{"formula": "the gas-phase reaction Pt(tfac)2 → Pt(tfac) + tfac", "case": "tfac: trifluoroacetylacetonato", "xc": "PBE0-D3(BJ)", "Pt-L bond length in the reactant (L = leaving ligand, bound through O) [Å]": 1.974, "total Wiberg-Mayer bond order to the leaving ligand": 0.88, "total Bader charge of the departing ligand in the reactant complex [e]": -0.52, "unrelaxed electronic dissociation energy [kJ/mol]": 546}